[ωB97X-D3(BJ)] gas-phase ligand exchange Ti(N(CH3)2)3Cp + AlH3 → TiH(N(CH3)2)3 + AlH2Cp: interatomic distance R(Ti-H) of the newly created bond in the first product = 1.73 Å, Mayer bond order (MBO) of the newly formed Ti–H bond in the first product = 0.92, Hirshfeld partial charge on the Ti atom of the first product = 0.43 e, d(Al–C) of the new bond in the second product = 2.23 Å, Mayer bond order of the second product's new aluminum–carbon bond = 1.88, Hirshfeld charge on Al in the second product = 0.40 e
[hybrid DFT (HSE06)] an O vacancy with added N near the interface of Al2O3 on GaN(0001), 0.8 Å into the amorphous Al2O3 from interface 1, the Ga face, (0001), of GaN against Al2O3 (remark: one site in one model): total spin moment in charge state 0 = 1 μ_B, nearest-neighbour distance of the N atom (N–Ga), q = 0 = 1.869 Å, IAO charge of the N atom, charge state 0 = -0.69 e, peak single-atom spin from Hirshfeld population analysis, on N, in the 0 charge state = 0.77 μ_B